## Zn5TeSe4 (I-4m2)
r²SCAN+rVV10 results
aa component of the lattice thermal conductivity tensor at 300 K (BTE with r2SCAN force constants): 12.95 W/m-K
lattice thermal conductivity along the b axis at 300 K (BTE, r2SCAN): 12.95 W/m-K
κL along c at 300 K (r2SCAN-BTE): 9.00 W/m-K
phonon mean-free-path at a normalised accumulated thermal conductivity of 0.5 at 300 K (Peierls–Boltzmann equation, r²SCAN): 126.1 nm
direction-averaged phonon thermal conductivity of the isotopically pure crystal at 300 K from the Boltzmann transport equation with r2SCAN: 12.10 W/m-K
four-phonon contribution to the total scattering rate of heat-carrying phonons at 300 K (dispersion-corrected r2SCAN): 17.2 %

## MgHg2Te3 (Cc)
MPB, on r²SCAN+rVV10 with the gap of HSE06 results
min. wavelength for anomalous dispersion (negative β2) in a waveguide: 1450 nm

## CdGaSbTe (R3m)
r²SCAN results
EPC constant λ at a p-type doping level of 0.1 holes/atom (r2SCAN): 0.31
ω_log (r2SCAN, 0.1 holes/atom): 8.8 meV
r2SCAN-based critical temperature for superconductivity in anisotropic theory under p-type doping of 0.1 holes per atom: 0.0 K
r2SCAN-calculated critical temperature for superconductivity at a hole doping level of 0.1 per atom: 0.0 K

## Ba2CrNbO6 (R-3m), temperature: 300
Boltzmann equation in the hybrid HSE06 results
average phonon linewidth-to-frequency ratio at 300 K from the Boltzmann transport equation with HSE06: 2.26 %
proportion of lattice thermal conductivity due to interband phonon tunnelling at 300 K (Boltzmann transport, HSE06): 14.27 %

## RbF·H2O (Pnma)
G0W0 from r²SCAN results
minimum vertical gap from one-shot GW before the excitonic correction: 9.96 eV

## La4Cu3Bi8 (P-42m)
r²SCAN results
enthalpy of formation: -0.69 eV per atom

## ErCuO2 (R-3m)
r²SCAN results
r2SCAN Boltzmann-transport lattice thermal conductivity κl along the best-conducting direction at 300 K: 21.00 W/m-K
lattice thermal conductivity enhancement on isotopic purification at 300 K (r2SCAN): 1.77 %

## Sn2Te3 (R-3m)
r²SCAN+rVV10 results
remark: without scattering by electrons; metallic, and in good metals electrons carry most of the heat; the lattice part leaves out scattering by electrons, so may be too high
aa component of the lattice thermal conductivity tensor at 300 K (BTE with r2SCAN force constants): 2.15 W/m-K
lattice thermal conductivity along the b axis at 300 K (BTE, r2SCAN): 2.15 W/m-K
κL along c at 300 K (r2SCAN-BTE): 0.63 W/m-K
direction-averaged phonon thermal conductivity of the isotopically pure crystal at 300 K from the Boltzmann transport equation with r2SCAN: 1.66 W/m-K
highest directional κL at 300 K (r2SCAN+vdW): 2.1 W/m-K

## Zn3BeO4 (I-42m), (103) surface plane
r²SCAN results
surface energy γ: 1.48 J m-2

## inverse spinel MgIn2O4 (Imma)
r²SCAN results
enthalpy of formation: -2.14 eV per atom

## CdInAlS4 (I-4)
r²SCAN+rVV10 results
mass per unit volume: 3.75 g/cm^3
energy above the lowest-energy combination of other phases: 25 meV/atom
cohesive energy: 3.82 eV per atom

## SrIn2P2 (P63/mmc)
ensemble Monte Carlo (on r²SCAN's valleys corrected by HSE06) results
electron ⟨v⟩ over the first 50 nm travelled at F = 100 kV/cm: 2.59 10⁷ cm/s
electron vd (100 kV/cm): 0.76 10⁷ cm/s